Calculated properties

r²SCAN predicts that hexagonal Ru2SrBa2KO9 (space group P63/mmc) has a formation energy from the elements of -2.06 eV per atom.
r²SCAN predicts that trigonal Co3Cu5C (cobalt copper carbide) (space group P-3m1) has a formation energy from the elements of 0.11 eV per atom.
r²SCAN predicts that orthorhombic TiF2 (titanium fluoride) (space group Pnma) has a formation energy from the elements of -3.08 eV per atom.
r²SCAN predicts that TiNb4Si2Sb (space group C2/m) has a formation energy from the elements of -0.66 eV per atom.
r²SCAN gives AgBe4SbO7 (space group P63mc) a formation energy from the elements of -2.29 eV per atom.
BEEF-vdW predicts that orthorhombic Y-Pd-Au compound Y7Pd2Au (space group Cmc21) has a formation energy from the elements of -0.53 eV per atom.
r²SCAN predicts that monoclinic Li2As7Te12 (space group C2/m) has a formation energy from the elements of -0.12 eV per atom.
r²SCAN predicts that NaLiRh5Au5In20 (space group Cm) has a formation energy from the elements of -0.36 eV per atom.